DFT results

According to PBE, a sheet of Mo3SeS5 (remark: doubtful: the cell and its end members may not have kept one structure) has an energy of mixing from MoSe2 and MoS2 as such sheets of 0.078 meV/atom.
According to HSE06, a sheet of Mo3Se2S4 (remark: doubtful: it includes the strain energy of another functional's geometry) has an energy of mixing from MoSe2 and MoS2 as such sheets of -2.164 meV/atom.
At the PBE level, a 2D slab of Mo$_{3}$Se$_{4}$S$_{2}$ (remark: doubtful: the cell and its end members may not have kept one structure) shows an energy of mixing from MoSe2 and MoS2 as such sheets of -1.876 meV/atom.